Simulation summary

[HSE06] hafnium disulphide [No. 164]: calculated minimum direct band gap = 2.87 eV